First-principles data

| Formula | Space group | System | Theory | Remark | Density of states within about 0.2 eV of the Fermi level [states/eV per atom] |
|---|---|---|---|---|---|
| Mg3CuO4 | Pm-3m, No. 221 | (001) biaxial strain, ε = +0.5% | optB88-vdW | - | 0.170 |
| W7Mo | P-4m2 | +1% uniaxial strain along [110] | r²SCAN | doubtful | 0.344 |